At the r2SCAN+rVV10 level, an F atom (in F3S, which has no bond to the surface; bonded to S; F-S 1.58 Å) of reacted SF6 (split into F3S (with no bond to the surface), F (on In), F (on As) and F (on Ga)) on pristine In0.5Ga0.5As(110) (0.69 nm⁻² coverage) (remark: the alloy is an ordered stand-in; other products may be lower) shows a height above the adsorbate-free surface's top heavy atom of 3.3 Å.

According to optB88-vdW//rev-vdW-DF2, CH3NCH2 adspecies on the Al termination of NiAl(100) (remark: the same calculation in rev-vdW-DF2 missed its lab check on binding energies) has a harmonic free energy of adsorption at 10 Pa (200 °C) of -1.40 eV, a harmonic free energy of adsorption at 10 Pa (300 °C) of -1.12 eV and a harmonic free energy of adsorption at 10 Pa (400 °C) of -0.84 eV.

At the r²SCAN level, gold substituting for aluminum (AuAl) in Ni2Al3 in P-3m1 (energetically preferred site among the inequivalent ones) shows a Bader charge of Au of -1.38 e, a magnetic moment of Au of 0 μB, a relaxation volume of 3.7 Å³, a shortest Au-Ni distance of 2.54 Å and a shortest Au-Al distance of 2.63 Å.

According to HSE06, interstitial H next to interstitial H in BN in F-43m (charge +1, spin 1/2, about C3v symmetry, nucleus: N with 4 B at 1.51 to 1.57 Å, 3.07 Å from the atom with the most spin, mean of 3 alike) (remark: this charge is never the stable one) has a principal ¹⁴N hyperfine value (smallest in size) of 5.86 MHz, a principal ¹⁴N hyperfine value (middle in size) of 5.88 MHz, a principal ¹⁴N hyperfine value (largest in size) of 8.39 MHz and a core-polarization part of the isotropic ¹⁴N hyperfine coupling of -0.60 MHz.

According to r2SCAN on HSE06 geometries, iron substituting for silicon (FeSi) in zinc-blende SiGe (an ordered alloy, charge -1, spin 5/2, about Td symmetry, nucleus: Ge with 4 Si at 2.39 to 2.40 Å, 6.06 Å from the atom with the most spin, mean of 12 alike) (remark: the ground state is unsure; the isotropic part lacks core polarization) has an isotropic ⁷³Ge hyperfine coupling a of -1.48 MHz and an axial ⁷³Ge hyperfine coupling b (A∥ = a + 2b) of -0.23 MHz.

At the HSE06 ΔSCF on r2SCAN+rVV10 geometries level, an O atom (in C4H10AlO; bonded to C and Al, and to Hf of the surface) of the adsorbed product of the step O-H* + AlMe2(OiPr) → O-AlMe(OiPr)* + CH4 on hydroxylated monoclinic HfO2(-111), with 2.3 terminal OH, 2.3 bridging OH and 2.3 H2O per nm² (coverage 0.76 per nm²) (remark: its lab check passed, but had no case like this; the product may have lower forms) shows a core-level O 1s binding energy (from the vacuum level of the adsorbate-free surface, calibrated to one measured line) of 536.52 eV and a core-level O 1s binding-energy shift (relative to the substrate's own line) of 1.80 eV.

According to r2SCAN+rVV10//rev-vdW-DF2, N2O* → NO* + N* on Rh(111) already carrying 9.9 × 10¹⁴ CO/cm² (A = 1.01 nm²) (remark: the same calculation in rev-vdW-DF2 missed its lab check on clean surfaces' barriers; the barrier may be too high, as the path starts above the reactants' lowest state; the barrier may be too low, as DFT didn't follow the whole path; an earlier saddle may be higher; the slab's lower magnetic state isn't used) has an activation barrier from the adsorbed reactant of 0.87 eV, a reverse activation barrier from the separately adsorbed products of 1.71 eV, an energy of the transition state relative to the gas-phase reactant of 0.12 eV and an energy of the transition state less that on the clean surface, both relative to the gas of 0.75 eV.

According to r2SCAN+rVV10, the reaction Al(CH3)3(g) + H* → Al(CH3)2* + CH4(g) (exchange with a surface group; the molecule's C atom bonds to the surface group's H atom, and the rest of the molecule stays on the surface) at a surface In atom on H-covered InN(0001) (H on three top atoms in four, 1.30 nm² cell) (remark: a carrier lies partly on the slab's underside) has a C-H distance at the transition state (a bond that the reaction forms) of 1.46 Å, a Al-C distance at the transition state (a bond that the reaction breaks) of 2.12 Å, a In-H distance at the transition state (a bond that the reaction breaks) of 2.06 Å and a lower bound on the transition state's imaginary frequency of 1105 cm-1.

According to HISS, iron substituting for silicon (FeSi) in 3C-silicon carbide (spin state with total moment 3 μB for defect charge +1 and 4 μB for defect charge 0) (remark: such values missed their lab check) has a relaxation energy (charge +1, from the geometry of charge 0) of 0.30 eV, a Huang Rhys factor (charge +1, from the geometry of charge 0) of 4.6, an effective phonon energy (charge +1, along the +1/0 configuration coordinate) of 57 meV, a relaxation energy (charge 0, from the geometry of charge +1) of 0.34 eV, a Huang Rhys factor (charge 0, from the geometry of charge +1) of 4.8 and an effective phonon energy (charge 0, along the +1/0 configuration coordinate) of 62 meV.

At the optB86b-vdW on r2SCAN geometries level, vacancy-mediated germanium diffusion in W2C (ditungsten carbide) in P-31m (occupying the W lattice site, associated with a missing W atom) (remark: not checked against measurements) shows a solute-vacancy binding energy (positive if they attract) of 1.33 eV.

According to r2SCAN+rVV10, Nb interstitial within a freestanding 2H-WS2 monolayer has a most stable charge with Fermi level in mid gap of 0.00 e.

According to r2SCAN ΔSCF on HSE06 geometries, a Si atom (bonded to 3 O at 1.62 to 1.71 Å and 1 Si at 2.36 Å; 1.4 Å from the defect's centre; 1.5 Å into the amorphous SiO2 from the interface) at an O vacancy (charge 0; 2.0 Å into the amorphous SiO2 from the interface) in a stack of monoclinic HfO2(001) on amorphous SiO2 (remark: atoms' shifts narrowly missed their lab check; one small model of the interface; the frozen core made Si's shifts 12% too large in test molecules) has a core-level Si 2p binding-energy shift (relative to the mean line inside the amorphous SiO2 without the defect) of -1.64 eV.

According to HSE06 (partly with r2SCAN force constants) + T-matrix and Boltzmann transport, arsenic substituting for aluminum (AsAl) in w-aluminum nitride (charge state -1, 1 unpaired electron, free-carrier scattering neglected, defect concentration 1×10²⁰ cm⁻³, directionally averaged) (remark: the same calculation in r2SCAN missed its lab check on dopants that give free carriers; the defect's scattering is probably a little low; leaves out scattering by the defect's spin or reorientation; from a small supercell, whose images affect the defect strongly) has a lattice thermal conductivity at 200 K of 143 W/(m K), a lattice thermal conductivity at 400 K of 85.5 W/(m K) and a lattice thermal conductivity at 600 K of 64.2 W/(m K).

At the HSE06 on r2SCAN geometries level, Cr substituting for Ge at the Lomer dislocation in Ge (germanium) in Fd-3m (Burgers vector 1/2⟨110⟩, line along ⟨110⟩, glide plane (001), core structure: 5/7 ring, one defect per 16.1 Å of line) (remark: the same calculation in r2SCAN missed its lab check in Si; an electronic state is unsure; the crystal between the cell's cores is strongly sheared) shows a binding energy to the dislocation (positive if they attract, Fermi level 0.05 eV above the valence band) of 0.77 eV and a binding energy to the dislocation (positive if they attract, Fermi level 0.14 eV above the valence band) of 0.95 eV.

At the LAK with a full core hole on r2SCAN geometries level, an O atom (neighbours Zn at 1.90 Å (which has 4 O), Zn at 2.07 Å (4 O), In at 2.24 Å (5 O), In at 2.26 Å (6 O)) in non-crystalline In-Zn oxide of metal composition In:Zn = 1:2 (pristine, quenched model 4, 1 eV broadening, energies calibrated against the measured ZnO peak) (remark: not checked against measurements; a learned potential made the glass) shows a peak cross-section of the O K-edge absorption (1st of 3 peaks) of 0.94 Mb, a peak cross-section of the O K-edge absorption (2nd of 3 peaks) of 0.83 Mb and a peak cross-section of the O K-edge absorption (3rd of 3 peaks) of 0.39 Mb.

At the GGA-PBEsol level, the band of the bend of SiH bonded to Ge and two Si (2 modes per cell) beside the reacting site before the step Si2H6(g) → Si2H5* + H* (at two bonded surface atoms (bare Si and bare Ge)) on otherwise hydrogen-covered silicon (110) face (simulation cell of 1.3 nm²) (remark: not checked against measurements; rough, from few k-points) shows an infrared intensity (per cell, summed over both in-plane directions) of 520 km/mol.